{"compound": "HgTi2N(20-21) surface", "space_group": "P6_3/mmc, no. 194", "method": "DFT (PBEsol)", "specific surface energy [J m⁻²]": 1.86}
{"compound": "Al3Th2Si(11-21) surface", "space_group": "P6/mmm, no. 191", "method": "r2SCAN meta-GGA", "specific surface energy [J m⁻²]": 1.26}
{"compound": "monoclinic iron germanide(201) surface", "method": "r2SCAN meta-GGA", "specific surface energy [J m⁻²]": 1.33}
{"compound": "Ag26CrF27", "space_group": "Fm-3m", "system": "(100) surface", "method": "r2SCAN meta-GGA", "remark": "perhaps lowered by a distortion", "specific surface energy [J m⁻²]": 0.36}